Calculated properties

1. Zn6HfO8 (Fm-3m): HSE calculated direct band gap 2.943 eV, harmonic mean of the directional hole effective masses 0.845 m₀, Voigt–Reuss–Hill shear modulus 59.97 GPa, Hill Young's modulus EH 158.9 GPa, c11 201.6 GPa, c12 126.3 GPa
2. beryllium selenide (BeSe) (P4₂/mnm), -2% uniaxial strain along [001]: r²SCAN calculated direct band gap 3.995 eV; vs measured: unstrained BeSe (zincblende, F-43m): smallest direct gap 5.5 eV (direct gap at zone centre)
3. rock salt PbSe (Fm3̄m), -3.6% uniaxial strain along [111], other dimensions held: HSE calculated direct band gap 0.620 eV, elastic strain energy 9.280 meV/atom, longitudinal stress in uniaxial tension (+) or compression (−) -2.847 GPa; vs measured: unstrained PbSe (rocksalt, Fm-3m): smallest direct gap 0.29 eV (300 K)
4. strontium aluminum niobium oxide (Sr₂AlNbO₆) (Fm3̄m): HSEsol calculated direct band gap 4.535 eV